MgZnO2 (Pmc21) with 12.5% of the Zn sites occupied by Mo (2.6×10²¹ cm⁻³), ordered alloy, periodic array of neutral dopants, at the undoped r2SCAN lattice, site symmetry m, no spin-orbit coupling / HSE06 on r2SCAN geometries (remark: not checked against measurements; the host is distorted throughout the cell; another form is close in energy, and other methods may prefer it; the valence band edge is ill-defined) / ⟨E⟩ − E_VBM of the lowest minority-spin Mo d conduction-band level: 5.75 eV / onset of the lowest minority-spin Mo d-derived states in the conduction band above the VBM: 5.04 eV / maximum energy of the lowest minority-spin Mo d-like conduction-band resonance above E_VBM: 6.78 eV / occupation of the lowest minority-spin Mo d level in the conduction band: 0.0 % / localization on Mo of the lowest minority-spin Mo d level in the CB: 63 %